Computed values

We ran r²SCAN+rVV10 on MoCl5 adsorbed on a full inhibitor layer of pinacolborane (bound by HBpin → BC6H12O2* + ½ H2; 2.7 per nm²), less one molecule per cell, on bare W(110) surface (slab cell with a surface area of 1.48 nm²) and found that its shortest Cl–W distance between the molecule and the surface (Cl in the molecule, W in the surface) is 2.43 angstrom, its shortest Mo–W distance between the molecule and the surface (Mo in the molecule, W in the surface) is 2.53 angstrom, its Mo height of the precursor above the pristine layer's top heavy atom is -3.2 angstrom and its Q_Bader(adsorbate) is -2.05 e.